Computed values

formula & symmetry & system & functional & remark & result \\
\hline
NiB & - & (001)-oriented film, t ≈ 9 Å, outermost B atoms replaced with Al & revPBE & - & N(E) within ~0.2 eV of E$_F$ 0.431 states/eV per atom \\
Au2Ni3Sn2 & C2/m & (001) surface, 15.1 Å film & GGA-PBE & - & N(E) within ~0.2 eV of E$_F$ 0.730 states/eV per atom \\
Ru$_2$Ni & P-3m1, no. 164 & - & AM05 & - & N(E) within ~0.2 eV of E$_F$ 1.393 states/eV per atom; ⟨v$_F$⟩ 3.641 10⁵ m/s \\
NiAg$_2$Al$_5$ & Pmm2, no. 25 & - & GGA-PBEsol & - & N(E) within ~0.2 eV of E$_F$ 0.359 states/eV per atom; modulus of rigidity (Hill average) 23.44 GPa; Hill-averaged Young's modulus 65.48 GPa \\
(1 1 0)-oriented MgLiSn surface & F-43m, no. 216 & film thickness 4.5 Å & GGA-PBEsol & - & N(E) within ~0.2 eV of E$_F$ 0.806 states/eV per atom \\
(11-20)-oriented WSiC$_2$ surface & R3m, no. 160 & film thickness 9.3 Å & GGA-PBEsol & - & N(E) within ~0.2 eV of E$_F$ 0.401 states/eV per atom \\
(0 1 0)-oriented MoP$_2$ surface & Cmc2$_1$, no. 36 & film thickness 22.5 Å & r²SCAN & - & N(E) within ~0.2 eV of E$_F$ 0.196 states/eV per atom \\
L11 NiCu & R-3m & (11-20) surface, 7.4 Å film & GGA-PBEsol & - & N(E) within ~0.2 eV of E$_F$ 1.049 states/eV per atom; degree of spin polarisation around E$_F$ -58.34 %; largest on-site spin moment 0.523 Bohr magnetons \\
Pb$_3$Sn & - & (0001)-oriented film, t ≈ 11 Å, outermost Pb atoms replaced with Cu & DFT-LDA & - & N(E) within ~0.2 eV of E$_F$ 0.526 states/eV per atom \\
TiMo & Cmmm, no. 65 & - & DFT-LDA & - & N(E) within ~0.2 eV of E$_F$ 1.060 states/eV per atom; ⟨v$_F$⟩ 4.970 10⁵ m/s \\
rock-salt TiC & Fm-3m & (001) surface, 12.9 Å film & r²SCAN & - & N(E) within ~0.2 eV of E$_F$ 0.132 states/eV per atom \\
ZrTe & P-6m2, no. 187 & - & revPBE & doubtful & N(E) within ~0.2 eV of E$_F$ 0.163 states/eV per atom \\
CoZnAsBr & R3m & (11-20) surface, 3.5 Å film & RPBE & - & N(E) within ~0.2 eV of E$_F$ 0.597 states/eV per atom \\
Ni$_3$Sn$_2$Sb$_2$ & C2/m, no. 12 & - & DFT-LDA & - & N(E) within ~0.2 eV of E$_F$ 0.403 states/eV per atom \\
(1 0 0)-oriented Li$_3$Mg$_2$ surface & C2/m, no. 12 & film thickness 21.6 Å & GGA-PBE & - & N(E) within ~0.2 eV of E$_F$ 0.499 states/eV per atom \\
CuSe & P4/nmm, no. 129 & - & rev-vdW-DF2 & - & N(E) within ~0.2 eV of E$_F$ 0.698 states/eV per atom; ⟨v$_F$⟩ 4.433 10⁵ m/s \\